When orthorhombic ordered PdSn0.5Si0.5 (space group Pmn2_1) is calculated with r2SCAN meta-GGA, the volumetric mass density is 8.735 g/cm³, the average nearest-neighbor distance is 2.540 Å, the lattice parameter along the a axis is 3.498 Å, the b-axis lattice constant is 6.226 Å, the length of lattice vector c is 6.278 Å and the mean distance d_avg of the 9 nearest atoms from the Pd site is 2.727 Å.

We ran DFT (PBEsol) on SiGe (space group I-4m2) and found that its volumetric mass density is 5.025 g/cm³, its average nearest-neighbor distance is 2.554 Å, its lattice parameter along the a axis is 4.919 Å, its length of lattice vector c is 2.751 Å and its mean distance d_avg of the 6 nearest atoms from the Si site is 2.619 Å.

We ran PBE+D3(BJ) on tetragonal AuO2 (space group P4_2/mnm) and found that its volumetric mass density is 10.50 g/cm³, its average nearest-neighbor distance is 2.029 Å, its lattice parameter along the a axis is 4.609 Å, its length of lattice vector c is 3.411 Å and its minimum pair distance r_min around Au sites is 2.029 Å.

When 1T-RhTe2 (space group P-3m1) is calculated with rev-vdW-DF2, the volumetric mass density is 8.209 g/cm³, the average nearest-neighbor distance is 2.660 Å, the lattice parameter along the a axis is 3.932 Å, the length of lattice vector c is 5.409 Å and the mean distance d_avg of the 6 nearest atoms from the Rh site is 2.660 Å. Experimentally, RhTe2 (P-3m1) has a density of 8.26 g/cm³ (X-ray density) and a = 3.92 Å (CdI2 type, high-temperature phase).